Calculated properties

According to G0W0@ωB97X-D3(BJ)//ωB97X-D3(BJ), gaseous FeCp(SiH3)(CO)2 (name: dicarbonyl(cyclopentadienyl)(silyl)iron) (remark: not checked against measurements) has a binding energy of occupied level 13, counted from the highest, with levels of like energy grouped of 15.4 eV, a binding energy of occupied level 14, counted from the highest, with levels of like energy grouped of 15.5 eV, a binding energy of occupied level 15, counted from the highest, with levels of like energy grouped of 15.9 eV, a binding energy of occupied level 16, counted from the highest, with levels of like energy grouped of 17.3 eV, a binding energy of occupied level 17, counted from the highest, with levels of like energy grouped of 18.3 eV and a binding energy of occupied level 18, counted from the highest, with levels of like energy grouped of 18.5 eV.
At the G0W0@ωB97X-D3(BJ)//ωB97X-D3(BJ) level, gaseous SiEtF3 (name: ethyltrifluorosilane) shows a binding energy of occupied level 13, counted from the highest, with levels of like energy grouped of 19.9 eV.
According to G0W0@ωB97X-D3(BJ)//ωB97X-D3(BJ), gaseous WOCl4(py) (name: tetrachlorooxo(pyridine)tungsten) (remark: not checked against measurements) has a binding energy of occupied level 13, counted from the highest, with levels of like energy grouped of 14.1 eV, a binding energy of occupied level 14, counted from the highest, with levels of like energy grouped of 14.3 eV, a binding energy of occupied level 15, counted from the highest, with levels of like energy grouped of 14.3 eV, a binding energy of occupied level 16, counted from the highest, with levels of like energy grouped of 14.8 eV, a binding energy of occupied level 17, counted from the highest, with levels of like energy grouped of 14.9 eV and a binding energy of occupied level 18, counted from the highest, with levels of like energy grouped of 15.5 eV.
At the G0W0@ωB97X-D3(BJ)//ωB97X-D3(BJ) level, gaseous MoO2Cl2(OH2) (name: aquadichlorodioxomolybdenum) (remark: not checked against measurements) shows a binding energy of occupied level 13, counted from the highest, with levels of like energy grouped of 20.6 eV, a binding energy of occupied level 14, counted from the highest, with levels of like energy grouped of 25.1 eV, a binding energy of occupied level 15, counted from the highest, with levels of like energy grouped of 28.7 eV and a binding energy of occupied level 16, counted from the highest, with levels of like energy grouped of 34.1 eV.
According to G0W0@ωB97X-D3(BJ)//ωB97X-D3(BJ), gaseous MnCp(OH) (name: (cyclopentadienyl)(hydroxo)manganese) (remark: not checked against measurements) has a binding energy of occupied level 13, counted from the highest, with levels of like energy grouped of 14.0 eV, a binding energy of occupied level 14, counted from the highest, with levels of like energy grouped of 14.0 eV, a binding energy of occupied level 15, counted from the highest, with levels of like energy grouped of 15.2 eV, a binding energy of occupied level 16, counted from the highest, with levels of like energy grouped of 15.7 eV, a binding energy of occupied level 17, counted from the highest, with levels of like energy grouped of 17.6 eV and a binding energy of occupied level 18, counted from the highest, with levels of like energy grouped of 18.1 eV.
According to G0W0@ωB97X-D3(BJ)//ωB97X-D3(BJ), gaseous TiCl3(NEtMe) (name: trichloro(ethylmethylamido)titanium) (remark: not checked against measurements) has a binding energy of occupied level 13, counted from the highest, with levels of like energy grouped of 16.6 eV, a binding energy of occupied level 14, counted from the highest, with levels of like energy grouped of 17.0 eV, a binding energy of occupied level 15, counted from the highest, with levels of like energy grouped of 20.1 eV, a binding energy of occupied level 16, counted from the highest, with levels of like energy grouped of 22.5 eV, a binding energy of occupied level 17, counted from the highest, with levels of like energy grouped of 24.2 eV and a binding energy of occupied level 18, counted from the highest, with levels of like energy grouped of 24.7 eV.
According to G0W0@ωB97X-D3(BJ)//ωB97X-D3(BJ), gaseous CuCp(thf) (name: (cyclopentadienyl)(tetrahydrofuran)copper) (remark: not checked against measurements) has a binding energy of occupied level 13, counted from the highest, with levels of like energy grouped of 15.4 eV, a binding energy of occupied level 14, counted from the highest, with levels of like energy grouped of 16.4 eV, a binding energy of occupied level 15, counted from the highest, with levels of like energy grouped of 16.5 eV, a binding energy of occupied level 16, counted from the highest, with levels of like energy grouped of 16.9 eV, a binding energy of occupied level 17, counted from the highest, with levels of like energy grouped of 17.4 eV and a binding energy of occupied level 18, counted from the highest, with levels of like energy grouped of 18.0 eV.
According to G0W0@ωB97X-D3(BJ)//ωB97X-D3(BJ), gaseous Ru(dmbd)(CO) (name: carbonyl(2,3-dimethylbutadiene)ruthenium) (remark: not checked against measurements) has a binding energy of occupied level 13, counted from the highest, with levels of like energy grouped of 15.3 eV, a binding energy of occupied level 14, counted from the highest, with levels of like energy grouped of 16.1 eV, a binding energy of occupied level 15, counted from the highest, with levels of like energy grouped of 16.6 eV, a binding energy of occupied level 16, counted from the highest, with levels of like energy grouped of 17.7 eV, a binding energy of occupied level 17, counted from the highest, with levels of like energy grouped of 20.0 eV and a binding energy of occupied level 18, counted from the highest, with levels of like energy grouped of 21.5 eV.
At the G0W0@ωB97X-D3(BJ)//ωB97X-D3(BJ) level, gaseous WCl5(OEt) (name: pentachloro(ethoxo)tungsten) (remark: not checked against measurements) shows a binding energy of occupied level 13, counted from the highest, with levels of like energy grouped of 14.9 eV, a binding energy of occupied level 14, counted from the highest, with levels of like energy grouped of 16.0 eV, a binding energy of occupied level 15, counted from the highest, with levels of like energy grouped of 17.3 eV, a binding energy of occupied level 16, counted from the highest, with levels of like energy grouped of 18.0 eV, a binding energy of occupied level 17, counted from the highest, with levels of like energy grouped of 21.5 eV and a binding energy of occupied level 18, counted from the highest, with levels of like energy grouped of 24.7 eV.
According to G0W0@ωB97X-D3(BJ)//ωB97X-D3(BJ), gaseous Cr(CO)5(SMe2) (name: pentacarbonyl(dimethyl sulfide)chromium) (remark: not checked against measurements) has a binding energy of occupied level 13, counted from the highest, with levels of like energy grouped of 15.7 eV, a binding energy of occupied level 14, counted from the highest, with levels of like energy grouped of 15.8 eV, a binding energy of occupied level 15, counted from the highest, with levels of like energy grouped of 16.1 eV, a binding energy of occupied level 16, counted from the highest, with levels of like energy grouped of 16.2 eV, a binding energy of occupied level 17, counted from the highest, with levels of like energy grouped of 16.5 eV and a binding energy of occupied level 18, counted from the highest, with levels of like energy grouped of 18.2 eV.
According to G0W0@ωB97X-D3(BJ)//ωB97X-D3(BJ), gaseous GeCl2(OMe) (name: dichloro(methoxo)germanium) (remark: not checked against measurements) has a binding energy of occupied level 13, counted from the highest, with levels of like energy grouped of 13.9 eV, a binding energy of occupied level 14, counted from the highest, with levels of like energy grouped of 15.2 eV, a binding energy of occupied level 15, counted from the highest, with levels of like energy grouped of 15.6 eV, a binding energy of occupied level 16, counted from the highest, with levels of like energy grouped of 16.1 eV, a binding energy of occupied level 17, counted from the highest, with levels of like energy grouped of 17.9 eV and a binding energy of occupied level 18, counted from the highest, with levels of like energy grouped of 18.3 eV.
At the G0W0@ωB97X-D3(BJ)//ωB97X-D3(BJ) level, gaseous Ge(NHMe)(NEtMe) (name: (ethylmethylamido)(methylamido)germanium) shows a binding energy of occupied level 13, counted from the highest, with levels of like energy grouped of 17.1 eV and a binding energy of occupied level 14, counted from the highest, with levels of like energy grouped of 19.6 eV.